{"formula": "LaYO3 (lanthanum yttrium oxide)", "sg": "R-3", "xc": "HSE06+BSE", "remark": "doubtful", "lowest direct exciton binding energy [eV]": 0.672, "energy of the lowest optically active exciton [eV]": 5.283, "real part of the complex refractive index at 589 nm with excitonic effects": 2.081}
{"formula": "AlGaMn4", "sg": "Cmmm", "xc": "DFT-r2SCAN", "remark": "doubtful: a missing or small moment may come from starting with too little spin, or none", "ΔHf [eV atom⁻¹]": 0.10}